1. Sc2NbC2 (space group C2/c): DFT (r2SCAN) average Bader volume of Sc 11.3 Å3, average Bader volume of Nb 19.7 Å3, average Bader volume of C 15.6 Å3
2. Gd5AgS8 (space group I-4): DFT (r2SCAN) average Bader volume of Ag 18.6 Å3, average Bader volume of Gd 16.2 Å3, average Bader volume of S 24.7 Å3
3. ZnFeSnF6 (space group C2): r2SCAN+U average Bader volume of Zn 8.6 Å3, average Bader volume of Fe 9.9 Å3, average Bader volume of Sn 20.5 Å3, average Bader volume of F 15.1 Å3
4. NaSc(SeO3)2 (space group Pnma): DFT (r2SCAN) average Bader volume of Na 9.8 Å3, average Bader volume of Sc 8.4 Å3, average Bader volume of Se 15.5 Å3, average Bader volume of O 15.6 Å3
5. Tl2LaYSe4 (space group P2/m): r2SCAN+rVV10 average Bader volume of Tl 31.4 Å3, average Bader volume of La 21.9 Å3, average Bader volume of Y 15.6 Å3, average Bader volume of Se 35.2 Å3
6. AgSCl5 (space group Imma): r2SCAN+rVV10 average Bader volume of Ag 18.8 Å3, average Bader volume of S 18.4 Å3, average Bader volume of Cl 29.1 Å3
7. Ca2CoSi (space group R3m): r2SCAN+rVV10 average Bader volume of Ca 25.4 Å3, average Bader volume of Co 26.7 Å3, average Bader volume of Si 24.9 Å3
8. MnCoRuSb (space group F-43m): DFT (r2SCAN) average Bader volume of Mn 10.7 Å3, average Bader volume of Co 12.2 Å3, average Bader volume of Ru 17.1 Å3, average Bader volume of Sb 17.2 Å3
9. Ba4YIr3O12 (space group C2/m): DFT (r2SCAN) average Bader volume of Ba 23.0 Å3, average Bader volume of Y 11.6 Å3, average Bader volume of Ir 11.4 Å3, average Bader volume of O 12.9 Å3
10. LaRhCuSn2 (space group P4/nmm): DFT (r2SCAN) average Bader volume of La 23.0 Å3, average Bader volume of Rh 21.3 Å3, average Bader volume of Cu 17.3 Å3, average Bader volume of Sn 23.1 Å3
11. Rb2KAt3 (space group P-3m1): r2SCAN+rVV10 average Bader volume of Rb 31.2 Å3, average Bader volume of K 23.8 Å3, average Bader volume of At 70.6 Å3
12. NiS2O6 (space group R3): r2SCAN+U+rVV10 average Bader volume of Ni 9.5 Å3, average Bader volume of S 5.2 Å3, average Bader volume of O 15.4 Å3